DFT results

Q: What does DFT-r2SCAN give for Cs2KInCl4 (Cm)?
A: The density is 3.067 g/cm³, the mean distance to the nearest neighbour is 3.061 Å, the lattice constant a is 9.429 Å, the lattice constant b is 9.667 Å, the lattice constant c is 6.689 Å and the β of the conventional cell is 94.33 °.

Task: estimate the DFT-PBEsol result for LuB12 (Fm-3m) (on the lattice of NpB12).
Answer: mean distance to the nearest neighbour 1.778 Å and mean distance from the Lu site to its 24 nearest neighbours 2.755 Å